DFT results

## hafnium silicate (HfSiO4) (P2), -1.5% [010] uniaxial strain
DFT-r2SCAN results
energy relative to the unstrained structure: 0.796 meV/atom
uniaxial stress σ (positive in tension): -0.842 GPa